Calculated properties

amorphous In2O3, O atom (bonded to 3 In; to 4 In without the defect; 1.86 Å from the defect) at an O vacancy (charge +2; the missing O was bonded to 4 In; nearest metals In at 2.1 Å, In at 2.2 Å, In at 2.3 Å, In at 2.7 Å and In at 3.5 Å) / r2SCAN (remark: such values missed their lab check; a learned potential made the glass; the structure isn't a minimum in HSE06; includes a lasting rearrangement of the glass) / ¹⁷O quadrupolar coupling constant C_Q: 6.45 MHz / EFG asymmetry parameter η: 0.26
reaction SeS⁺(g) → Se⁺(g) + S(g) / ωB97M-V//ωB97X-D3(BJ) (remark: not checked against measurements) / dissociation energy at 0 K: 4.37 eV
gas-phase DEA reaction SrCl2 + e⁻ → SrCl⁻ + Cl / B2GP-PLYP-D3(BJ)//ωB97X-D3(BJ) (remark: not checked against measurements) / thermochemical onset at 0 K: 3.66 eV
elemental silicon, In(Si)–In(Si) pair, charge -1, spin 1/2, about D3d symmetry, nucleus: Si with 4 Si at 2.34 to 2.37 Å, 3.71 Å from the atom with the most spin, mean of 6 alike / HSE06 (remark: the isotropic part lacks core polarization) / ²⁹Si isotropic hyperfine coupling constant: -18.5 MHz / axial component b of the ²⁹Si hyperfine tensor (A∥ = a + 2b): -2.92 MHz
gaseous Cu(acac)(N2), name: (acetylacetonato)(dinitrogen)copper / binary-encounter-Bethe (BEB) theory on Hartree-Fock orbitals with an ωB97M-V threshold (remark: not checked against measurements; Hartree-Fock's electronic state may differ from DFT's) / peak total electron-impact ionisation cross-section: 18.7 Å² / electron energy E_max at peak ionization cross section: 95 eV
H-covered Si(001)-2×1, with its top three layers of Ge, reaction H* + H* → H2(g) (recombinative desorption) at the two atoms of one dimer (Ge-H and Ge-H), in-plane supercell area 2.36 nm² / transition-state theory on r²SCAN+rVV10 (remark: this method missed its lab check on barriers; a higher saddle may lie on the way; other bonds change too; the surface rearranged as it relaxed) / common logarithm of the reaction rate constant over the barrier (s⁻¹) at T = 400 °C: -2.5 / common logarithm of the reaction rate constant over the barrier (s⁻¹) at T = 600 °C: 1.2 / common logarithm of the reaction rate constant over the barrier (s⁻¹) at T = 800 °C: 3.6 / common logarithm of the reaction rate constant over the barrier (s⁻¹) at T = 1000 °C: 5.2
germanium-doped Hf0.5Zr0.5O2, monoclinic P21/c polymorph, 6.25% cation-site doping, in-plane lattice fixed to the polar phase's (111) plane at -1% biaxial strain, most stable orientation of this phase, one Hf15Zr15Ge2O64 special quasirandom structure / r²SCAN+rVV10 (remark: not checked against measurements; the monoclinic phase is strongly distorted) / shortest lattice parameter of the pseudocubic cell: 5.044 Å / second-longest pseudocubic lattice parameter: 5.148 Å / longest pseudocubic axis: 5.364 Å
gaseous Al(N(CH3)2)2(Me-amd), 10 Pa in 100 Pa of N2, Me-amd: N,N'-dimethylacetamidinate / unimolecular rate theory on CCSD(T)//PBE0-D3(BJ) (remark: the same calculation in ωB97M-V missed its lab check on main-group rates) / log10(k_tot/s⁻¹) for one-step unimolecular decomposition at 100 °C: -13.3 / log10(k_tot/s⁻¹) for one-step unimolecular decomposition at 200 °C: -8.0 / log10(k_tot/s⁻¹) for one-step unimolecular decomposition at 300 °C: -4.5 / log10(k_tot/s⁻¹) for one-step unimolecular decomposition at 400 °C: -2.0 / temperature at which the total single-step unimolecular decomposition rate constant reaches 0.01 s⁻¹: 400 °C